Simulation summary

Crystal, Space group, Functional, Result
Ca₂OPo, P4/nmm, DFT-r2SCAN, volumetric mass density 5.305 g/cm^3; average nearest-neighbor distance 2.519 Å; unit cell dimension a 4.562 Å; unit cell dimension c 9.177 Å; average Ca-site bond length (first coordination sphere) 2.352 Å
LaScTa2O8, C2, DFT-HSE06, mean distance d_avg of the 8 nearest atoms from the Sc site 2.332 Å